{"formula": "amorphous SiO2 surface with an OH density of 4.1 nm⁻²", "case": "reaction O-H* + SiH3(NSi2H6) → O-SiH3* + disilazane, supercell area 1.45 nm², p_gas = 10 Pa", "xc": "transition-state theory on HSE06-D3(BJ)//r2SCAN+rVV10", "remark": "r2SCAN+rVV10 missed its lab check on sticking probabilities; one patch of a glass that a learned potential made; the slab has a lower form", "log10 of the site-normalised net rate (s⁻¹) at 150 °C, parallel reactions not considered": -0.3, "log10 of the site-normalised net rate (s⁻¹) at 250 °C, parallel reactions not considered": -0.7, "log10 of the site-normalised net rate (s⁻¹) at 350 °C, parallel reactions not considered": -0.9, "log10 of the site-normalised net rate (s⁻¹) at 450 °C, parallel reactions not considered": -1.0}
{"formula": "amorphous Si3N4 with 4.3×10¹⁴ cm⁻² NH2 and 4.3×10¹⁴ cm⁻² NH", "case": "reaction [C6H4N3]* + MoO2Cl2 → Cl* + [C6H4N3]MoO2Cl at a full inhibitor layer of benzotriazole (bound by benzotriazole + NH2* → C6H4N3* + NH3; 3.4 per nm²), less one molecule per cell,, supercell area 1.16 nm², p_gas = 10 Pa", "xc": "transition-state theory on rev-vdW-DF2//r2SCAN+rVV10", "remark": "not checked against measurements; from a constrained structure, not a true saddle; its edge-sharing tetrahedra may be unusually reactive; one patch of a glass that a learned potential made; the slab has a lower form; with estimated vibrations", "log10 of the site-normalised net rate (s⁻¹) at 250 °C, parallel reactions not considered": -2.6, "log10 of the site-normalised net rate (s⁻¹) at 400 °C, parallel reactions not considered": -2.1, "log10 of the site-normalised net rate (s⁻¹) at 550 °C, parallel reactions not considered": -1.7}